Computed values

gas-phase dissociation MnMe2 → MnMe + CH3 by r2SCAN-D4//ωB97X-D3(BJ) (remark: not checked against measurements; a ground state's spin is unsure) → BDE(0 K) 2.56 eV
O/IrSi(011), Si-terminated, axes b < a < c, in-plane cell area 1.57 nm² by optB88-vdW//rev-vdW-DF2 (remark: not checked against measurements; the surface itself rearranges; lies above a mixture of thinner and denser layers in rev-vdW-DF2) → ΔE_f per adsorbate at 5.1 nm^-2 vs. O2(g), mean -2.52 eV
amorphous InGaZnO4 containing an H_i defect, q = 0, H–Zn = 1.71 and 2.00 Å, nearest O at 2.22 Å from H by DFT-r2SCAN (remark: a learned potential made the glass) → QTAIM charge of H -0.15 e
aqueous conversion of [Cu(C6H5N3)(H2O)2]⁺ (distorted T-shaped, singlet, ligand bound by 1 ring N, protonated at ring N) to [Cu(C6H5N3)(H2O)3]⁺ (tetrahedral, singlet, ligand bound by 1 ring N, protonated at ring N), balanced by liquid water; ligand, in any protonation state: benzotriazole by LC-ωPBE-D3(BJ)/SMD//B3LYP-D4 with no outer waters (remark: not checked against measurements) → standard-state Gibbs free energy change (25 °C) 11.4 kJ/mol
Pd5In3 (space group Pbam), r2SCAN-optimized geometry with lattice parameters c < a < b by r2SCAN + Boltzmann transport with a constant mean free path (remark: not checked against measurements) → relative resistivity change in a transverse magnetic field (orbital effect, averaged over three axes, B times mean free path of 100 T nm) 4.9 %, relative resistivity change in a transverse magnetic field (orbital effect, averaged over three axes, B times mean free path of 1000 T nm) 82 %, longitudinal Lorentz-force magnetoresistance Δρ/ρ_0 (three-axis mean, B × mean free path = 100 T nm) 3.7 %, longitudinal Lorentz-force magnetoresistance Δρ/ρ_0 (three-axis mean, B × mean free path = 1000 T nm) 41 %
RhCl(PF3)2 adsorbed on the Al/Rh-terminated RhAl(110) surface by rev-vdW-DF2 (remark: some starts fell apart, so it may be short-lived) → change in zero-point vibrational energy (ZPVE) upon adsorption -0.02 eV, q_ads (Bader) -1.25 e, work-function difference between the surface with and without the adsorbate, one adsorbate per 1.77 nm² 0.35 eV, top harmonic vibrational frequency of the adsorbed species 836 cm-1
Ru (space group P63/mmc), jump of one solute W atom into a neighboring Ru vacancy, 2.64 Å jump with fractional vector 0.33, 0.67, 0.5 by RPBE + a wind-force scattering model (remark: the same calculation in r2SCAN missed its lab check; its sign is often wrong in transition metals) → electromigration wind-force coefficient K, Z*_wind × ρ, with j parallel to the jump vector (negative = force in the direction of electron flow) 147 μΩ cm
gaseous MoCp, name: (cyclopentadienyl)molybdenum by r2SCAN-D4//ωB97X-D3(BJ) (remark: not checked against measurements) → electron affinity at the fixed neutral geometry 0.91 eV, adiabatic electron affinity EA_ad 1.06 eV, vertical electron detachment energy of the anion 1.21 eV
isolated neutral O–Sr diatomic system, pair energy minus the sum of the isolated-atom energies, lowest state found by scalar-relativistic Hartree-Fock (remark: not checked against measurements) → pair potential V(r) at r = 0.45 Å 873.1 eV, pair potential V(r) at r = 0.5 Å 651.3 eV, pair potential V(r) at r = 0.6 Å 381.2 eV, pair potential V(r) at r = 0.7 Å 225.2 eV, pair potential V(r) at r = 0.8 Å 131.6 eV, pair potential V(r) at r = 0.9 Å 76.98 eV
in-layer Co interstitial defect in free-standing ML 1T-PtSe2 by DFT-HSE06 (remark: such values missed their lab check) → ε(0/-) − E_v 1.38 eV, E_c − ε(0/-) 0.60 eV, vacuum-aligned ε(0/-1) -4.75 eV
perovskite CaTiO3 with 1 Ga for Ti and 1 F for O in 8 formula units, lowest arrangement found, stress-free, space group P1, pseudocubic axes a ≤ b ≤ c by PBEsol on r2SCAN+rVV10 geometries (remark: not checked against measurements) → mean Born effective charge Z*_aa of F -1.38 e, bb component of the Born effective charge tensor averaged over F sites -1.40 e, mean Born effective charge Z*_cc of F -2.25 e
interstitially incorporated O2 molecule in amorphous indium-gallium oxide (In:Ga molar ratio of 1:2), void-adjacent site where it sits as triplet O2 in charge state 0, neither O bonded to a metal, E_F at the CBM, relative to O2 gas by HISS (remark: a learned potential made the glass; not checked against measurements, and a related check on crystals missed; without dispersion; one site in one model; includes a lasting rearrangement of the glass) → E^f (q = -2) -1.52 eV
gas-phase dissociative ionization e⁻ + Mo(NtBu)2Br2 → Mo(NtBu)Br2 + NtBu⁺ (rearranged) + 2 e⁻ by ωB97M-V//ωB97X-D3(BJ) (remark: not checked against measurements; the double hybrid and the other functionals disagree) → E_th (thermochemical, 0 K) 10.19 eV
interstitial C at the Σ5 (310)[001] symmetric tilt grain boundary in CsCl-type NiAl, one solute atom per 0.78 nm² by RPBE (remark: not checked against measurements) → Rice-Wang strengthening energy per solute atom (positive = strengthening, negative = embrittling), solute in its most stable site on either fracture surface -0.63 eV
m-phase ZrO2 (P21/c) containing calcium at 6.25% and tungsten at 6.25% of all cations, no applied stress, one SQS realization with cell contents Zr28Ca2W2O64 by r2SCAN+rVV10 (remark: not checked against measurements) → Hill-averaged bulk modulus 154 GPa, shear modulus (Voigt–Reuss–Hill average) 87 GPa
hydroxyl-covered wurtzite-type ZnO(0001) with 5.6 bridged OH groups per nm², gain peak (mostly the umbrella of CH3 bonded to Si) in the infrared difference spectrum (after less before, reacting groups only, field normal to the surface, 20 cm-1 line width) of the step O-H* + SiMe3(NMe2) → O-SiMe3* + HNMe2, in-plane cell area of 1.1 nm² by r2SCAN+rVV10 (remark: such values missed their lab check in r2SCAN+rVV10; the slab has an unscreened polarization field; the product may have lower forms) → harmonic vibrational frequency 1260 cm-1
zircon-type ZrSiO4, Zr vacancy, charge +1, spin 1/2, about C1 symmetry, nucleus: Zr with 8 O at 2.00 to 2.38 Å, 2.38 Å from the atom with the most spin by r2SCAN on HSE06 geometries (remark: the state is in doubt; the isotropic part is numerically unsure by about 3 MHz; the isotropic part lacks core polarization; in a test radical the isotropic part was over 25% off the all-electron value) → isotropic hyperfine parameter a for zirconium-91 6.99 MHz
H_W defect 4.4 Å below the W(110) surface, H sits at the side of the vacancy, whose formation is included by rev-vdW-DF2 → H height above the topmost atoms of the clean surface -4.62 Å, off-site relaxation distance of hydrogen 1.32 Å, nearest-neighbor H–W distance 1.91 Å, AIM atomic charge q_H -0.35 e, maximum host-atom displacement Δr_max 0.08 Å
ZrCl4/α-MoO3(010) adsorption system, bare surface, non-dissociative adsorption, θ = 0.77 nm⁻² by r2SCAN+rVV10 → shortest Zr(adsorbate)-O(surface) bond length 2.41 Å, largest adsorption-induced change in Zr-Cl bond length 0.033 Å
anatase TiO2:N,F (1 N and 1 F at O sites, 16-formula-unit cell), most stable configuration found, fully relaxed cell by DFT (LDA) (remark: the same calculation in r2SCAN+rVV10 missed its lab check; these methods wrongly put other TiO2 phases below rutile) → energy with the rutile phase taken as zero -31.1 meV per formula unit
the aqueous cleavage of the Ge-S bond of GeH2(OH)-SGeH3 (a cluster model of GeS2) by HF, 3 further explicit waters, etchant at 1 mol/L, associative path by r2SCAN-D4/SMD//B3LYP-D4 (remark: this method missed its lab check) → Gibbs free energy barrier at 25 °C (largest rise from the reactants or any preceding minimum) 61.1 kJ/mol, decadic logarithm of the Eyring–Polanyi rate per bond in s⁻¹ at 25 °C with etchant at 1 mol dm⁻³ 2.1
tetragonal ZrO2:Y,V (P42/nmc, 3.12% Y and 3.12% V relative to all cations), no applied stress, one SQS realization with cell contents Zr30YVO64 by r2SCAN+rVV10 (remark: not checked against measurements) → mean electronic dielectric constant 5.12
amorphous SiO2 with one OH group to six Si by PBEsol on r2SCAN+rVV10 cells (remark: the glass is a bond-switching model) → calculated band gap including tail states 5.64 eV
Au (space group Fm-3m), Ga on Au's site at the intrinsic stacking fault on (111) by r2SCAN (VASP) (remark: this method missed its lab check) → change in fault energy per 1% of sites, estimated for a dilute random solid solution -2.7 mJ/m²